First-principles data

formula	symmetry	system	method	remark	result
Mo2CoNiSi2	R3m	Sb_Si defect (4-fold site), 1 of 8 replaced	PBEsol	-	density of states N(E) averaged over approximately E_F ± 0.4 eV 0.951 states/eV per atom
Mo7CrN8	P3m1	In_Mo defect (site 3 of 3), 1 of 14 replaced	LDA	-	density of states N(E) averaged over approximately E_F ± 0.4 eV 0.479 states/eV per atom; total magnetization of the cell 0.001 Bohr magnetons; largest local magnetic moment (spin contribution) 0.000 Bohr magnetons
Ba3Ge2Si2	Immm	Al_Si defect, 1 of 10 replaced	PBEsol	-	density of states N(E) averaged over approximately E_F ± 0.4 eV 0.544 states/eV per atom
La6SnSb	P4/mmm	V_Sb^{0} defect, 32-atom supercell	r2SCAN	-	density of states N(E) averaged over approximately E_F ± 0.4 eV 1.196 states/eV per atom
ZrRh3Zn2	P-3m1	-	r2SCAN	-	density of states N(E) averaged over approximately E_F ± 0.4 eV 0.347 states/eV per atom
YZr4N4	I4/m	-	PBEsol	-	density of states N(E) averaged over approximately E_F ± 0.4 eV 0.340 states/eV per atom
Fe3Ni5	Cmmm	Pd_Ni defect (site 2 of 3), 1 of 20 replaced	PBEsol	-	density of states N(E) averaged over approximately E_F ± 0.4 eV 0.858 states/eV per atom; spin polarization near the Fermi level -51.10 %; total magnetization of the cell 44.77 Bohr magnetons; largest local magnetic moment (spin contribution) 2.784 Bohr magnetons
La2RuPt3As4	P-4m2	-	HSE06	-	density of states N(E) averaged over approximately E_F ± 0.4 eV 0.345 states/eV per atom
TaV2 Laves phase	Fd-3m	Cd_V defect, 1 of 16 replaced	HISS	-	density of states N(E) averaged over approximately E_F ± 0.4 eV 0.471 states/eV per atom
IrAl6Si2	P31m	neutral Al vacancy (4-fold site), 27-atom cell	PBEsol	-	density of states N(E) averaged over approximately E_F ± 0.4 eV 0.307 states/eV per atom
cubic spinel MgV2O4	-	Hf_Mg defect, 1 of 4 replaced	r2SCAN	not the ground state	density of states N(E) averaged over approximately E_F ± 0.4 eV 0.292 states/eV per atom; spin polarization near the Fermi level 99.71 %; total magnetization of the cell 18 Bohr magnetons; largest local magnetic moment (spin contribution) 2.136 Bohr magnetons
NiAs-type palladium monotelluride	-	P_Te defect, 1 of 16 replaced	r2SCAN	-	density of states N(E) averaged over approximately E_F ± 0.4 eV 0.493 states/eV per atom
Sr3LaPt8	Cm	-	r2SCAN	-	density of states N(E) averaged over approximately E_F ± 0.4 eV 0.565 states/eV per atom
La6RuNi4Al3Sn	P-6m2	Ru_Ni^{0} defect (12-fold site), 30-atom supercell	SG4	doubtful: the average over energy may be far from the value at the Fermi level itself, and can even change the other way	density of states N(E) averaged over approximately E_F ± 0.4 eV 0.900 states/eV per atom
TaW2MoSe8	P-6m2	-	GFN1-xTB (tight binding)	doubtful: it relaxed to a cell whose proportions differ from the given one's by over 8%	density of states N(E) averaged over approximately E_F ± 0.4 eV 0.313 states/eV per atom
Au2InAl3	P-4m2	-	HSE06	-	density of states N(E) averaged over approximately E_F ± 0.4 eV 0.253 states/eV per atom